{"compound": "HfAu3", "space_group": "Pmmn", "system": "r2SCAN-optimized geometry with lattice parameters a < c < b", "method": "LAK", "ballistic conductance per unit area across the (001) plane [×10¹⁵ S/m²]": 0.373, "ballistic conductance per unit area across the (100) plane [×10¹⁵ S/m²]": 0.496, "ballistic conductance per unit area across the (010) plane [×10¹⁵ S/m²]": 0.696, "ballistic conductance per unit area across the (110) plane [×10¹⁵ S/m²]": 0.557, "ballistic conductance per unit area across the (101) plane [×10¹⁵ S/m²]": 0.466, "ballistic conductance per unit area across the (011) plane [×10¹⁵ S/m²]": 0.548}
{"compound": "CaGe", "space_group": "Cmcm", "system": "structure optimized with r2SCAN, axes chosen so that b > a > c", "method": "DFT-r2SCAN", "ballistic conductance per unit area across the (111) plane [×10¹⁵ S/m²]": 0.284}
{"compound": "LaPd2Ga2", "space_group": "P4/nmm", "system": "relaxed using the r2SCAN functional", "method": "DFT-r2SCAN", "remark": "a lower, magnetic state may exist", "ballistic conductance per unit area across the (001) plane [×10¹⁵ S/m²]": 0.291, "ballistic conductance per unit area across the (100) plane [×10¹⁵ S/m²]": 0.698, "ballistic conductance per unit area across the (110) plane [×10¹⁵ S/m²]": 0.665, "ballistic conductance per unit area across the (101) plane [×10¹⁵ S/m²]": 0.657, "ballistic conductance per unit area across the (111) plane [×10¹⁵ S/m²]": 0.643}
{"compound": "Nb3Be2", "space_group": "P4/mbm", "method": "TASK", "remark": "not checked against measurements", "ballistic conductance per unit area across the (001) plane [×10¹⁵ S/m²]": 0.892, "ballistic conductance per unit area across the (100) plane [×10¹⁵ S/m²]": 0.742, "ballistic conductance per unit area across the (110) plane [×10¹⁵ S/m²]": 0.686, "ballistic conductance per unit area across the (101) plane [×10¹⁵ S/m²]": 0.877, "ballistic conductance per unit area across the (111) plane [×10¹⁵ S/m²]": 0.855, "⟨G/A⟩ in the ballistic limit, averaged over all plane normals [×10¹⁵ S/m²]": 0.794}
{"compound": "LaOsGe3", "space_group": "I4mm", "system": "relaxed using the r2SCAN functional", "method": "DFT-r2SCAN", "ballistic conductance per unit area across the (001) plane [×10¹⁵ S/m²]": 0.472, "ballistic conductance per unit area across the (100) plane [×10¹⁵ S/m²]": 0.319, "ballistic conductance per unit area across the (110) plane [×10¹⁵ S/m²]": 0.308, "ballistic conductance per unit area across the (101) plane [×10¹⁵ S/m²]": 0.358, "ballistic conductance per unit area across the (111) plane [×10¹⁵ S/m²]": 0.331}
{"compound": "Lu2AlSi2", "space_group": "Immm", "system": "relaxed using the r2SCAN functional, a the shortest axis and c the longest", "method": "DFT-PBEsol", "ballistic conductance per unit area across the (001) plane [×10¹⁵ S/m²]": 0.336, "ballistic conductance per unit area across the (100) plane [×10¹⁵ S/m²]": 0.460, "ballistic conductance per unit area across the (010) plane [×10¹⁵ S/m²]": 0.656, "ballistic conductance per unit area across the (110) plane [×10¹⁵ S/m²]": 0.539, "ballistic conductance per unit area across the (101) plane [×10¹⁵ S/m²]": 0.447, "ballistic conductance per unit area across the (011) plane [×10¹⁵ S/m²]": 0.587}
{"compound": "Bi2Nb3S6", "space_group": "P63/mcm", "system": "relaxed using the r2SCAN functional", "method": "DFT-PBEsol", "ballistic conductance per unit area across the (0001) plane [×10¹⁵ S/m²]": 0.130, "ballistic conductance per unit area across the (10-10) plane [×10¹⁵ S/m²]": 0.230, "ballistic conductance per unit area across the (11-20) plane [×10¹⁵ S/m²]": 0.232, "ballistic conductance per unit area across the (10-11) plane [×10¹⁵ S/m²]": 0.233}
{"compound": "base-centered orthorhombic (BCO) TiNi", "system": "r2SCAN-optimized geometry with lattice parameters a < c < b", "method": "DFT-r2SCAN", "ballistic conductance per unit area across the (111) plane [×10¹⁵ S/m²]": 0.404}